| crystal | symmetry | case | theory | remark | result |
|---|---|---|---|---|---|
| amorphous indium-gallium oxide (1:5 In:Ga) | - | In atom (bonded to 5 O and 1 H; to 6 O without the defect; 2.01 Å from the defect) at an O vacancy holding one H (charge +1; as H on metal; the missing O was bonded to 1 In and 2 Ga; nearest metals Ga at 2.0 Å, In at 2.1 Å, Ga at 3.0 Å, Ga at 3.1 Å and Ga at 3.6 Å) | DFT-r2SCAN | such values missed their lab check, which had only other elements; a learned potential made the glass | ¹¹⁵In nuclear quadrupole coupling constant (C_Q) 211 MHz; electric-field-gradient (EFG) asymmetry η 0.56 |
| α-aluminum oxide | - | pair made of a vacancy on the aluminum sublattice and gallium replacing aluminum (VAl–GaAl), charge 0, spin 3/2, about C1 symmetry, nucleus: Ga with 6 O at 1.87 to 2.06 Å, part of the defect, 2.03 Å from the atom with the most spin | r2SCAN on HSE06 geometries | a state with opposed spins is lower; the ground state is unsure; the isotropic part lacks core polarization; in a test radical the isotropic part was over 25% off the all-electron value | A_iso(⁶⁹Ga) -29.0 MHz; ⁶⁹Ga anisotropic hyperfine parameter b (A∥ = a + 2b) 0.78 MHz |
| beta-silicon nitride | - | carbon replacing silicon (CSi), net spin 0 μB at charge 0 and 1 μB at charge -1 | HISS | one charge is never the lowest (negative U); such values missed their lab check | luminescence band width at 0 K for capture of a hole by the defect with charge -1 0.47 eV |
| ScF3(100) at its fivefold site | - | ligand transfer F* + BCl3 → Cl* + BFCl2, which hands Cl to a top Sc atom (originally bonded to 5 F; already with 2 Cl in place of as many F), 1.62 nm² cell | r2SCAN+rVV10 | other bonds change too; the saddle covers only a later part of the step | zero-point vibrational energy correction to the barrier from the adsorbed state -0.01 eV; zero-point energy correction to the transition-state energy, relative to the separated reactants 0.03 eV |
| hydroxylated (101) face of α-cristobalite SiO2 with 4.9 OH nm⁻² present as single silanols | - | band of the bend of OH bonded to Si (mixed with the Si-O stretch of OH bonded to Si; motion of the slab's own bonds; 3 modes per cell) at the reacting site before the step O-H* + Hf(OMe)4 → O-Hf(OMe)3* + MeOH, 1.6 nm² cell | DFT-PBEsol | not checked against measurements; rough, from few k-points | in-plane IR intensity per cell (x + y) 330 km/mol |
| Rh(100): cyclo[C(CHC)CH(O)CHCHCH]* → cyclo[C(CHC)CH(O)CHCCH]* + H* | - | - | RPBE//rev-vdW-DF2 | not checked against measurements | ΔEr (each adsorbed species calculated separately) 0.68 eV |
| cubic trinickel silicide | Pm-3m | interstitial chlorine diffusion, at the highest saddle for diffusion in three dimensions, Cl next to 4 Ni and 1 Si, host Ni displaced off the lattice sites | DFT-r2SCAN | - | ħω of Cl (softer of two modes perpendicular to the path, fixed host) 32 meV; energy ħω of the higher of the two Cl modes transverse to the diffusion path (frozen lattice) 63 meV |
| Sn_5 on monolayer h-BN | - | lowest form found, unreacted with the surface | rev-vdW-DF2 | the same calculation in r2SCAN+rVV10 missed its lab check | Eb/n relative to isolated adatoms (positive = attractive) 2.06 eV; E_detach (one atom to an isolated adatom) 2.50 eV; energy required to break up into separate 3- and 2-atom clusters on the surface 3.78 eV |